| compound | symmetry | case | functional | remark | result |
|---|---|---|---|---|---|
| SiH(CH$_{3}$)$_{3}$* → Si(CH$_{3}$)$_{3}$* + H* on Ru(0001) precovered with 11.8 F/nm² | - | slab area 1.02 × 10⁻¹⁴ cm² per cell | r2SCAN+rVV10//rev-vdW-DF2 | the same calculation in rev-vdW-DF2 missed its lab check on clean surfaces' barriers; the barrier may be too high, as the path starts above the reactants' lowest state | forward activation barrier from the adsorbed reactant 0.89 eV |
| low-cristobalite SiO$_{2}$(101) with 4.9 single silanol groups per nm², then 2.5 HCl per nm² added | - | recoil ejection of H3O from the surface, kick along the outward normal to the group H3O as a whole, which has no covalent bonds to the surface and whose O lies 0.99 Å below the highest atom, 1.63 nm² cell at 0 K, one trajectory after a recoil of 1.678 eV, the departing fragment being the kicked atoms with any ligands that hung on them, less any that have broken away | r2SCAN molecular dynamics | may be off, as the trajectory didn't conserve energy well | elevation gain of the departing fragment at 13.3 fs 0.54 Å; elevation gain of the departing fragment at 26.8 fs 1.04 Å; elevation gain of the departing fragment at 40.48 fs 1.51 Å; elevation gain of the departing fragment at 57.08 fs 2.02 Å; elevation gain of the departing fragment at 76.22 fs 2.54 Å; elevation gain of the departing fragment at 96.54 fs 3.02 Å |
| HfZrO$_{4}$ (hafnium zirconate) | #7 | tungsten–hydrogen complex (W$_{\mathrm{Hf}}$–H$_{\mathrm{i}}$), polar orthorhombic phase, Hf and Zr in alternate (001) planes, charge +1, spin 1, about C1 symmetry, nucleus: O with 1 H at 0.97 Å, 1 W at 2.13 Å, 1 Hf at 2.27 Å and 1 Zr at 2.36 Å, 2.13 Å from the atom with the most spin | DD-PBE0 on HSE06 geometries | - | isotropic ¹⁷O hyperfine constant A$_{iso}$ 2.67 MHz; anisotropic part b of the ¹⁷O hyperfine interaction (A∥ = a$_{iso}$ + 2b) 1.21 MHz; nuclear quadrupole coupling constant of ¹⁷O -5.68 MHz; site spin magnetisation (Voronoi-cell integration) 0.046 electrons |
| the aqueous oxidation of the Ge-Si bond of GeH(SiH3)2-SiH3 (a cluster model of SiGe) by H2O2 with NH3 | - | 3 further explicit waters, etchant at 1 mol/L, its parts already together, multistep oxidation | LC-ωPBE-D3(BJ)/SMD//B3LYP-D4 | this method missed its lab check; the change with temperature is unreliable; ωB97M-V's barriers for Ge and SiGe are far above those from measured etch rates | log10 of the Eyring rate constant per bond (s⁻¹) at 80 °C and 1 M preassociated etchant -4.3 |
| gaseous Si(vinyl)Cl3 | - | name: trichloro(vinyl)silane | binary-encounter-Bethe (BEB) theory on G0W0 levels//ωB97X-D3(BJ) | not checked against measurements | total electron impact ionisation cross-section at 100 eV 17.0 Å²; total electron impact ionisation cross-section at 200 eV 13.1 Å²; total electron impact ionisation cross-section at 500 eV 7.48 Å²; total electron impact ionisation cross-section at 1000 eV 4.48 Å² |
| a 4-atom Ta cluster on bare rutile TiO2(110) | - | lowest form found, unreacted with the surface | HSE06+D3(BJ)//r2SCAN+rVV10 | the same calculation in r2SCAN+rVV10 missed its lab check; rests on an intact structure that is metastable against reacting with the surface; the program warned about an electronic state; depends on the slab's thickness | energy released per atom when isolated adatoms aggregate into the cluster (positive if exothermic) 1.39 eV; per-atom atomisation energy of the adsorbed cluster into gas-phase atoms, leaving the clean slab 6.52 eV; energy cost of dividing into two surface-bound clusters with 2 and 2 atoms 2.06 eV |
| hydroxylated monoclinic HfO2(-111), with 2.3 terminal OH and 2.3 bridging OH per nm² | - | I atom (in I3Si; bonded to Si; one of 2 alike) of reacted SiI4 (split into I3Si (on Hf and O) and I (on Hf)), coverage 0.76 per nm² | r2SCAN ΔSCF on r2SCAN+rVV10 geometries | its lab check passed, but had no case like this; other products may be lower | I 3d5/2 core-level binding energy (CLBE, from the surface's pre-adsorption vacuum level, aligned to one measured peak) 625.57 eV |
| a-InGaZnO$_{4}$ model prepared by cooling at 270 K/ps | - | O atom (neighbours Zn at 1.93 Å (which has 4 O), In at 2.06 Å (5 O), In at 2.13 Å (6 O)), quenched sample no. 6, free of defects, convolved with a 1 eV broadening function, energies calibrated on the observed peak of ZnO | LAK with a full core hole on r2SCAN geometries | not checked against measurements; a learned potential made the glass | O K-edge absorption cross section at the 1st of 2 peaks 0.93 Mb; peak absorption cross section at the oxygen K edge (2nd peak out of 2) 0.68 Mb |
| Ti in place of one N atom in the top plane of the TiN(100) surface | - | Ti relaxes off the site | rev-vdW-DF2 | this method missed its lab check on pure metals; magnetic, but relaxed without spin; metastable, as the impurity lies lower away from the site; reference state: run without spin, though it may be magnetic | energy of the impurity at this site relative to the same kind of site 4.3 Å deep (negative means more stable here) -4.02 eV |
| reaction AlH(Me-amd)* → Al(Me-amd)* + H* on Ni(111) | - | Me-amd: N,N'-dimethylacetamidinate | harmonic transition-state theory on RPBE//rev-vdW-DF2 | no saddle, as the path falls straight to the products | log10 of the forward rate coefficient in s⁻¹ at 200 °C 13.0; log10 of the forward rate coefficient in s⁻¹ at 300 °C 13.1; log10 of the forward rate coefficient in s⁻¹ at 400 °C 13.1; log10(k$_{rev}$/s⁻¹) at 300 °C, per site at unit coverages -4.7 |
| amorphous In-Zn-O with In:Zn = 1:1 | - | In atom (bonded to 5 O and 1 H; to 6 O without the defect; 2.03 Å from the defect) at an O vacancy holding two H (charge +2; as one H on metal and a hydroxyl; the missing O was bonded to 3 In and 1 Zn; nearest metals Zn at 1.8 Å, In at 2.2 Å, In at 2.3 Å, In at 2.8 Å and In at 3.0 Å) | r2SCAN | not checked against measurements; a learned potential made the glass; without the cell's charged background, about 0.2 eV higher per unit of positive charge; with the core hole its sign may differ | ΔE$_{B}$(In 1s, initial state) with respect to the pristine-film In average 0.53 eV; defect-induced initial-state shift in the In 1s binding energy of the same atom 0.42 eV |
| bare Rh(111) | - | band of the up-and-down vibration of H bonded to three Rh (4 modes per cell) at the reacting site after the step SiH3* → SiH2* + H* (earlier: SiH4 dissociates at its bond to H), 1.0 nm² cell | rev-vdW-DF2 | such values missed their lab check in r2SCAN+rVV10; two H had left the Si atom beforehand, which the equation doesn't show; the product may have lower forms | harmonic freq. (intensity-weighted avg.) 1145 cm⁻¹ |
| Ta-terminated (0001) face of θ-TaN | - | ordered monolayer of the phosphonic acid C4H11O3P (R-PO(OH)2 → RPO3H* + ½ H2, R = butyl) | optB88-vdW on rev-vdW-DF2 geometries | not checked against measurements; the uncoated surface has a lower, rebuilt form; a small difference, which magnifies errors; at one density or more, a head's P has sunk onto the metal, so it's no plain phosphonate; at one density or more, a proton has passed between the heads, so the equation gives their average form | grafting energy per additional molecule between grafting densities of 3.84 and 4.48 nm⁻² (negative = favourable) -2.5 eV |
| amorphous In2O3 | - | 11 non-hydroxyl O atoms (those within 4 Å of the defect) at interstitial H (charge -1; as a hydroxyl; nearest metals In at 2.6 Å, In at 2.7 Å, In at 2.8 Å, In at 3.5 Å and In at 3.6 Å) | r2SCAN | not checked against measurements; a learned potential made the glass; the structure isn't a minimum in HSE06; it may ionize in a larger cell; metals trap two of the electrons, and in HSE06 such forms are almost never as stable as charge +1; includes a lasting rearrangement of the glass; without the cell's charged background, about 0.2 eV higher per unit of positive charge | average initial-state O 1s core-level binding energy shift relative to the same atoms in the defect-free structure 0.08 eV |
| pristine Al(111) slab | - | band of the Al-Cl stretch of Cl bonded to Al (one mode per cell) at the reacting site after the step MoCl5 → MoCl4* + Cl*, computational cell 1.1 nm² in area | rev-vdW-DF2 | such values missed their lab check in r2SCAN+rVV10; the product may have lower forms | ν̃_harm 426 cm⁻¹ |
| W_Ga-H complex near the a-HfO$_{2}$/a-InGaZnO$_{4}$ interface | - | distance from interface 1 into the amorphous InGaZnO$_{4}$: 1.4 Å | HISS | one site in one model; one charge is only metastable; the glass itself may hold the carrier; not checked against measurements | (+1/0) charge transition level above the a-InGaZnO$_{4}$ VBM 4.07 eV |
| clean gold (111) surface | - | reaction N2H4 → NH2* + NH2* (dissociative adsorption), slab model with a 1.16 nm² lateral cell | transition-state theory on RPBE//r2SCAN+rVV10 | r2SCAN+rVV10 missed its lab check on barriers | common logarithm of the barrier-crossing frequency per free site, in s⁻¹, from the gas at 1 Torr and 100 °C -17.7; common logarithm of the barrier-crossing frequency per free site, in s⁻¹, from the gas at 1 Torr and 200 °C -13.5; common logarithm of the barrier-crossing frequency per free site, in s⁻¹, from the gas at 1 Torr and 300 °C -10.7; common logarithm of the barrier-crossing frequency per free site, in s⁻¹, from the gas at 1 Torr and 400 °C -8.7 |
| atomic S on the Cu(100) surface | - | 1.7 S atoms/nm², most stable site | r2SCAN+rVV10 on rescaled rev-vdW-DF2 geometries | the same calculation in rev-vdW-DF2 missed its lab check on pure metals | energy change on adsorbing one sulfur atom from gaseous H$_{2}$S, leaving H$_{2}$ in the gas phase (negative if energy is released) -2.05 eV |
| a-HfO$_{2}$ on a-Al$_{2}$O$_{3}$ | - | O atom (bonded to 3 Hf at 2.06 to 2.12 Å; 1.5 Å from the defect's centre; 5.9 Å into the amorphous HfO2 from the other interface) at interstitial H (charge +1; 4.7 Å into the amorphous HfO2 from the interface) in a stack | PBEsol ΔSCF on HSE06 geometries | atoms' shifts narrowly missed their lab check; one small model of the interface | O 1s BE shift (reference: mean peak position inside the amorphous HfO$_{2}$, defect absent) 0.30 eV; O 1s ΔBE (initial-state part, ref. mean BE inside a-HfO$_{2}$ without the defect) 0.15 eV; screening contribution to the O 1s binding-energy shift with respect to the average inside the a-HfO$_{2}$ without the defect 0.15 eV |
| amorphous oxide with a metal composition of In:Ga:Zn = 1:2:1 | - | Zn atom (bonded to 5 O; 3.23 Å from the defect) at an O vacancy (charge 0; the missing O was bonded to 1 In, 1 Ga and 1 Zn; nearest metals Ga at 1.6 Å, Zn at 1.8 Å, In at 2.5 Å, Zn at 3.2 Å and Ga at 3.3 Å) | LAK on r2SCAN geometries | such values missed their lab check; a learned potential made the glass | ⁶⁷Zn quadrupolar coupling constant C_Q 22.1 MHz |
| amorphous In-Ga-Zn oxide (In:Ga:Zn = 2:3:1) | - | Ga atom (bonded to 5 O; 3.66 Å from the defect) at interstitial H (charge -1; as H on metal; nearest metals In at 1.7 Å, In at 3.0 Å, Ga at 3.1 Å, Ga at 3.3 Å and Ga at 3.6 Å) | LAK on r2SCAN geometries | such values missed their lab check; a learned potential made the glass; usually not the lowest form at this charge | gallium-71 quadrupolar coupling C_Q -7.5 MHz |
| amorphous Ga-Zn-O with Ga:Zn = 5:1 | - | Ga atom (bonded to 4 O at 1.80 to 1.88 Å), melt-quench model no. 8, without defects | r2SCAN | such values missed their lab check; a learned potential made the glass | gallium-71 quadrupolar coupling C_Q 21.0 MHz; EFG asymmetry parameter η 0.51 |
| bare GaN(10-10) | - | Zr atom (bonded to 4 Cl, and to 2 N of the surface) of intact adsorbed ZrCl4, coverage 1.01 per nm² | r2SCAN+rVV10 | - | d$_{min}$(Zr–Cl) 2.62 Å; largest bond length d(Zr–Cl) 2.68 Å; interatomic distance of the Zr-N bond (adsorbate to substrate) 2.10 Å; height above the topmost non-hydrogen atom of the adsorbate-free surface 1.5 Å |
| layered hexagonal (held flat) Al0.75Sc0.25N with C on 2.08% of the anion sites and O on 2.08% of the anion sites | - | fully relaxed, single Al$_{36}$Sc$_{12}$CN$_{46}$O SQS | HSE06 on r2SCAN+rVV10 geometries | not checked against measurements | ΔE$_{VBM}$ with respect to the wurtzite phase (aligned at anion sites) 0.82 eV; CBM relative to wurtzite CBM (aligned at the anions) -0.32 eV |
| InAs(110) clean surface | - | reaction Ti(NMe2)4 → Ti(NMe2)3* + NMe2* (dissociative adsorption), slab model with a 1.57 nm² lateral cell | ωB97M-V//r2SCAN+rVV10 | r2SCAN+rVV10 missed its lab check on barriers; a higher saddle may lie on the way; the saddle covers only a later part of the step; the saddle covers only part of the step | reverse activation energy 0.12 eV |
| alpha-quartz germanium(IV) oxide | #152 | magnesium incorporated on the germanium sublattice (Mg$_{\mathrm{Ge}}$), charge +1, spin 3/2, about C2 symmetry, nucleus: Mg with 4 O at 1.90 to 1.97 Å, part of the defect, 1.97 Å from the atom with the most spin | HSE06 | a lower, rearranged state exists; the ground state is unsure | magnesium-25 quadrupole coupling constant eQV_zz/h 7.52 MHz; EFG asymmetry parameter η 0.02; site spin magnetisation (Voronoi-cell integration) -0.013 electrons; s-orbital spin population in the atom's PAW sphere -0.006 electrons; PAW-sphere p spin population of the atom -0.007 electrons |
| OH⁻ attack on Si(SiH$_{3}$)$_{3}$–Br (molecular model of silicon after a halogen etch) in water with rupture of the Si–Br bond | - | no explicit water beyond the model, etchant concentration 1 mol·L⁻¹, direct mechanism, no adduct formed | ωB97M-V/SMD//B3LYP-D4 | this method missed its lab check; with so few waters the separated reactants lie too high, so the etchant seems too reactive | electronic energy change on forming the reactant complex from the isolated reactants -8.9 kJ mol⁻¹; E$_{el}$(product complex) − E$_{el}$(separated reactants) -175.8 kJ mol⁻¹ |
| gas-phase allyl/chloride exchange between (C5H5)Ni(C3H5) and SiCl(CH$_{3}$)$_{3}$, forming (C5H5)NiCl and Si(CH$_{2}$CHCH$_{2}$)(CH$_{3}$)$_{3}$ | - | - | r2SCAN-D4//ωB97X-D3(BJ) | not checked against measurements | enthalpy of reaction at 298 K 75.0 kJ mol⁻¹ |
| bare Mo(110) | - | band of the C-C stretch of CH bonded to two C and Mo (mixed with the bend of CH bonded to two C and two Mo; the highest in wavenumber of 3 such; 2 modes per cell) at the reacting site after the step aniline → NHPh* + H* (aniline dissociates at a bond to H), 1.1 nm² cell | PBEsol | the product may have lower forms | mean length of the bonds involved in the stretch 1.452 Å |
| β-trisilicon tetranitride | - | indium incorporated on the silicon sublattice (In$_{\mathrm{Si}}$), relaxed off-site In, interstitial–vacancy-like configuration, defect charge -3 | r2SCAN + T-matrix | not checked against measurements; the defect's scattering is probably a little low; a charged defect's resonance can depend on the cell's size; this method makes the pure crystal's conductivity far too high | lowest resonance frequency of phonon scattering from scattering phase shifts, sharp and broad resonances alike 2.7 THz |
| Ge4Se3S | P-1 | Ir on Ge's site, an ordered alloy, on the 2i site with 1 S + 2 Se neighbours at a mean 2.53 Å | r2SCAN+rVV10 | the spin is unsure | number of unpaired electrons per defect of charge +1 0.0; number of unpaired electrons per defect of charge 0 1; number of unpaired electrons per defect of charge -1 0.0; number of unpaired electrons per defect of charge -2 1; number of unpaired electrons per defect of charge -3 0.0; on-site magnetic moment of Ir in the 0 charge state, integrated over the PAW sphere 0.28 μB |
| aqueous [Y(C$_{3}$H$_{2}$O$_{4}$)(OH)(H$_{2}$O)$_{4}$] complex | - | pentagonal bipyramidal, singlet, ligand bound by 2 carboxyl O; ligand, in any protonation state: malonate | B3LYP-D4/C-PCM with no outer waters | - | O–H bond length for the most positively charged H 0.970 Å; zero-point vibrational energy 420.8 kJ mol⁻¹; coordination number of yttrium 7 |